HSE06 predicts that WB2Se2S2 (space group P3m1) has a calculated lowest direct bandgap of 2.76 eV. HSE06 predicts that LiCuS (space group R-3m) has a calculated lowest direct bandgap of 2.35 eV, a ρ_calc of 3.88 g/cm^3 and an energy above the lowest-energy combination of other phases of 17 meV atom⁻¹. HSE06 gives vanadium antimonate (space group P21/m) a calculated lowest direct bandgap of 3.46 eV. HSE06 predicts that SrMnSbF (space group P4/nmm) has a calculated lowest direct bandgap of 1.55 eV.